MgO in Fm-3m, (110) surface, 10.4 Å film by PBE+D3(BJ) => ionization potential 4.76 eV; vs experimental value: MgO (Fm-3m): ionisation energy = 9.1 eV (UPS)
Ga5AlN6 in Cm, O substituting for N (site 3 of 6), 1 in 18 by PBEsol => unit cell dimension a 11.74 Å, lattice parameter b 3.183 Å, unit-cell parameter c 7.564 Å, average nearest-neighbor distance at the 4-coordinate dopant site 2.007 Å, volume change per atom 1.188 %
In3Ga3Se5Te in Cm, #8, 2D sheet, 1 monolayer by PBE+D3(BJ) (remark: doubtful) => ionization potential 5.69 eV
ordered Hf0.5Zr0.5SnS4 in Pm, #6 by r²SCAN+D3(BJ) => unit cell dimension a 8.642 Å, lattice parameter b 3.647 Å, unit-cell parameter c 8.721 Å, density 4.625 g/cm³, ⟨dNN⟩ 2.539 Å, cell angle beta (conventional cell) 94.06 degrees